DFT results

## Al3InAsSb3 [Pm, No. 6]
PET-OMAD-S (machine-learned potential) results
Voigt–Reuss–Hill shear modulus: 26.63 GPa
modulus of elasticity (Hill average): 67.83 GPa
largest normal-mode wavenumber at the simulation cell's Brillouin-zone center: 333.9 cm⁻¹
E_mix (ref. Al4AsSb3 and In4AsSb3, both Amm2): 9.910 meV per atom
VRH Poisson's ratio: 0.273
empirically estimated Vickers hardness: 4.022 GPa

## intermetallic LaNi2Pt3 [Cmmm, No. 65]
SevenNet-l3i5 (machine-learned potential) results
Voigt–Reuss–Hill shear modulus: 56.72 GPa
modulus of elasticity (Hill average): 151.2 GPa
largest normal-mode wavenumber at the simulation cell's Brillouin-zone center: 242.2 cm⁻¹
E_mix (ref. LaNi5 and LaPt5, both P6/mmm): -43.05 meV per atom
VRH Poisson's ratio: 0.333
isotropic aggregate VP: 4.108 km/s

## Zr2SnGeO8 [P2/m, No. 10]
SevenNet-l3i5 (machine-learned potential) results
Voigt–Reuss–Hill shear modulus: 87.22 GPa
modulus of elasticity (Hill average): 227.3 GPa
largest normal-mode wavenumber at the simulation cell's Brillouin-zone center: 731.7 cm⁻¹
E_mix (ref. Sn3GeO8 and Zr3GeO8, both P2/m): 4.991 meV per atom

## tantalum niobium nitride TaNb2N5 [Cmc21, No. 36]
MACE-MPA-0 (machine-learned potential) results
Voigt–Reuss–Hill shear modulus: 63.32 GPa
modulus of elasticity (Hill average): 171.7 GPa
largest normal-mode wavenumber at the simulation cell's Brillouin-zone center: 682.1 cm⁻¹
E_mix (ref. Ta3N5 and Nb3N5, both Cmcm): 7.954 meV per atom
VRH Poisson's ratio: 0.356
isotropic aggregate VP: 6.394 km/s

## TaWCN [Pmm2, No. 25]
PET-OMAD-S (machine-learned potential) results
Voigt–Reuss–Hill shear modulus: 214.1 GPa
modulus of elasticity (Hill average): 531.4 GPa
VRH Poisson's ratio: 0.241

## aluminum indium gallium oxide AlIn2GaO6 [R3, No. 146]
MACE-MPA-0 (machine-learned potential) results
Voigt–Reuss–Hill shear modulus: 79.49 GPa
modulus of elasticity (Hill average): 207.9 GPa
C11: 314.4 GPa
C12: 152.3 GPa
C13: 109.7 GPa
C33: 262.9 GPa

## Ca4Se3S [Pm-3m, No. 221]
PBEsol results
Voigt–Reuss–Hill shear modulus: 36.59 GPa
modulus of elasticity (Hill average): 90.06 GPa
E_mix (ref. CaS and CaSe, both Fm-3m): 11.74 meV per atom
VRH Poisson's ratio: 0.231
isotropic aggregate VP: 5.359 km/s
transverse elastic wave velocity in the polycrystal: 3.171 km/s

## platinum palladium silicide PtPdSi [I-4m2, No. 119]
MACE-MPA-0 (machine-learned potential) results
remark: doubtful
Voigt–Reuss–Hill shear modulus: 48.81 GPa
modulus of elasticity (Hill average): 133.3 GPa
C11: 234.2 GPa
C12: 130.7 GPa
C44: 46.96 GPa
VRH Poisson's ratio: 0.365